DFT results

Compound	Space group	Theory	Result	measured
BaRhPdAl5	Imm2	r²SCAN	principal component of the electric field gradient at the palladium site -2.34 ×10²¹ V/m²; (Vxx − Vyy)/Vzz at the Pd site 0.29; unsigned quadrupole coupling constant (QCC) of Pd 37.3 MHz; frequency of the uppermost Pd NQR line 11.0 MHz	-
Fr2KInCl6	Fm-3m	r2SCAN+rVV10	calculated min. direct gap 4.31 eV; calculated SOC-corrected band gap 4.29 eV; calculated min. direct gap (incl. SOC) 4.29 eV	-
CoPt5Rh4	Pmmm, No. 47	r²SCAN	average QTAIM charge of Co 0.64 e; average QTAIM charge of Rh 0.18 e; average QTAIM charge of Pt -0.27 e	-
CeK2N6O18	P21/c, No. 14	r2SCAN shifted to the HSE06 gap	static refractive index n(0) 1.77; clamped-ion dielectric permittivity ε(∞) 3.12; n at 589 nm 1.84; optical birefringence (λ → ∞) 0.045; birefringence at a wavelength of 589 nm 0.057; Vd 10	CeK2N6O18 (phase not stated): refractive index = 1.717 (at 589 nm, greatest principal value)
BaSrInWO6	C2/c	r2SCAN+U	energy above the ground-state hull 41 meV/atom; crystallographic density Dx 7.45 g/cm3	-
Co2Si2U	I4/mmm, No. 139	r²SCAN	magnetic moment per atom 0.07 μB/atom	-
Y2Pt4SnGe3	P-4m2	r²SCAN	volume per atom 19.1 Å^3/atom	-
BaEu2O8P2	R-3m, No. 166	r²SCAN	Eu atomic magnetic moment μ(Eu) 6.80 μ_B	-